Within r2SCAN+rVV10, the reaction O-[C3H9Si]* + Hf(NMe2)4 → O-Hf(NMe2)3* + [C3H9Si]NMe2 (Hf(NMe2)4 = tetrakis(dimethylamido)hafnium) at a full inhibitor layer of (dimethylamino)trimethylsilane (bound by SiMe3(NMe2) + H* → SiC3H9* + C2H7N; 2.7 per nm²) on amorphous WO3 with 4.1 OH/nm² (model of the native oxide on W) (1.46 nm² surface unit cell) (remark: a surface atom is drawn up, over an unknown barrier; an unconfirmed saddle; one patch of a glass that a learned potential made) is found to have a Bader charge of the reacting O atom at the transition state of -1.34 e, a Bader charge of the reacting Si atom at the transition state of 2.99 e, a Bader charge of the reacting Hf atom at the transition state of 2.46 e and a Bader charge of the reacting N atom at the transition state of -1.39 e. a regular Si-N bond near the interface of Si3N4 on the polar faces of GaN (1.1 Å into the amorphous Si3N4 from interface 2, the N face, (000-1), of GaN against Si3N4, total charge 0, reaction: Si-N + HF → Si-F + H-N) was studied in HISS + transition-state theory with a kT/h prefactor (remark: one path at one site in one model; the bonds that change differ from those named; may include a change elsewhere in the stack; not checked against measurements), where its log10 of the zero-point-corrected forward rate per second (at 125 °C) equals -23.4, its log10 of the zero-point-corrected forward rate per second (at 400 °C) equals -8.3, its log10 of the zero-point-corrected reverse rate per second (at 125 °C) equals -30.8 and its log10 of the zero-point-corrected reverse rate per second (at 400 °C) equals -12.7. Within RPBE//rev-vdW-DF2, the reaction W(CH3C(CH2)(CH3)N)* → W* + CH3C(CH2)(CH3)N* on Si-terminated tetragonal WSi2(112) (remark: the saddle has no imaginary mode on a rigid slab; the barrier may be too low, as DFT didn't follow the whole path; a much lower path may exist; an earlier saddle may be higher) is found to have an activation barrier from the adsorbed reactant of 2.07 eV. aqueous Si-O bond rupture in the Si(NH2)2(OH)-OSiH3 cluster model of Si oxynitride with HF as the etching species (explicit solvation by 3 further H2O, 1 mol dm⁻³ etchant, by an associative mechanism) was studied in ωB97M-V/SMD//B3LYP-D4 (remark: this method missed its lab check; probably overstates the barrier, as another protonated group would leave first), where its gas-phase electronic part of the Gibbs energy barrier at 25 °C equals 88.3 kJ/mol, its continuum solvation part of the Gibbs energy barrier at 25 °C equals -9.8 kJ/mol, its zero-point part of the Gibbs energy barrier at 25 °C equals -5.3 kJ/mol, its thermal enthalpy part of the Gibbs energy barrier at 25 °C equals -2.0 kJ/mol and its entropic (-TΔS) part of the Gibbs energy barrier at 25 °C equals 3.4 kJ/mol. Within LC-ωPBE-D3(BJ)/SMD//B3LYP-D4 with no outer waters and a literature proton hydration energy, the aqueous half-reaction [Cu(C2H3O2)2(H2O)3] + e⁻ ⇌ [Cu(C2H3O2)2]⁻ + 3 H2O (ligand, in any protonation state: acetate) (remark: the same calculation in ωB97M-V/SMD missed its lab check; the method's mean absolute error on like measurements is 0.44 V) is found to have a standard reduction potential vs SHE of 0.51 V. The reaction Si3H8(g) → SiH(SiH3)2* + H* (dissociative adsorption) at two top atoms that surface each other across a trough (bare Si and bare Si) on H-terminated Si(110) except at the reaction site (surface cell area 1.25 nm²) was studied in HSE06-D3(BJ)//r2SCAN+rVV10 (remark: not checked against measurements), where its adsorption energy before reaction (negative if bound) equals -0.61 eV and its reaction energy (from the separated reactants to the product) equals -2.84 eV. Within r2SCAN with HSE06 band edges, the Mn_Zn defect in rhombohedral ZnInGaO4 (indium gallium zinc oxide) (R3m) (μi = μi(pure element) for every species) (remark: not checked against measurements) is found to have a formation energy with Fermi level in mid gap of -1.66 eV and a most stable charge with Fermi level in mid gap of 1 e. the elementary step SiCl3N(CH3)2* → N(CH3)2* + SiCl3* over the Si termination of C49-TiSi2(021) indexed with a < c < b was studied in RPBE//rev-vdW-DF2 (remark: not checked against measurements), where its reaction energy (each species adsorbed separately) equals -0.37 eV.